Simulation summary

At the HSE level, KLaCu2B2Se6 (P-3) shows a V/N of 28.3 Å³/atom.
According to r²SCAN, the (100) facet of LiAl2Ti2NbO10 (Amm2) (remark: may be polar) has a surface formation energy of 1.36 J/m^2.
According to r²SCAN, the (100) facet of Y2Mo4O15 (P21/c) (remark: may be polar) has a surface formation energy of 0.83 J/m^2.
At the r²SCAN level, LaTa2O6 (Pnma) shows a polarization contrast in reflectance at 633 nm of 4 points.
At the strained cells' levels (r²SCAN, without spin-orbit coupling) level, chalcopyrite MgSnSb2 (temperature: 600, bands: hse06, carriers: electrons, doping: 19) shows a deformation potential Ξ of the conduction band of 4.4 eV.
At the r²SCAN level, Rh3Ir5Sb8Se6S2 (P1) shows a crystal density of 9.74 g/cc, a ΔE vs. competing phases of 6 meV atom⁻¹ and a cohesive energy per atom of 4.47 eV per atom.
According to r²SCAN, CaZr4(PO4)6 (R-3) has a formation energy from the elements of -3.02 eV per atom.
At the SCAN level, BaSr4Ti8Sn3O24 (Pmm2) shows a V/N of 13.1 Å³/atom.
According to r²SCAN, Sr4HgSi (I4mm) has a modulus of rigidity of 11 GPa and a Young's modulus of 28 GPa.
At the r²SCAN level, Al3Si2 (Pmma) shows a V/N of 17.8 Å³/atom.
According to HSE, SnW2O8 (P2/c) has an a-axis lattice thermal conductivity at 300 K (BTE, HSE06) of 9.86 W/mK, a phononic thermal conductivity κph parallel to the crystallographic b axis at 300 K from the BTE at the HSE06 level of 7.66 W/mK, a c-axis κl at T = 300 K obtained by solving the BTE at the HSE06 level of 10.22 W/mK, a κ-weighted median phonon MFP (HSE06, BTE, 300 K) of 95.0 nm, an average isotopically pure lattice thermal conductivity at 300 K (BTE, HSE06) of 8.95 W/mK and a Γ_4ph/Γ_total of heat-carrying modes (300 K, BTE, HSE06) of 3.7 %.
At the r²SCAN+rVV10 level, InSbS4 (I-4) shows a crystal density of 3.70 g/cc, a ΔE vs. competing phases of 139 meV atom⁻¹ and a cohesive energy per atom of 3.26 eV per atom.